crystal, case, theory, minimum Si–Co bond length [Å], longest Si-Co bond distance [Å], length of the shortest silicon–silicon bond [Å], d_max(Si–Si) [Å], Si–C bond length to the adsorbate [Å]
"bare CoSi2(111), ending in a Si-Co-Si trilayer", "surface Si atom (bonded to 3 Co and 2 Si, and to C of the adsorbate; level with the adsorbate-free surface's top heavy atom) beside intact adsorbed hexafluoroacetylacetone (enol), coverage 0.91 per nm²", r²SCAN+rVV10, 2.24, 2.40, 2.51, 2.56, 1.95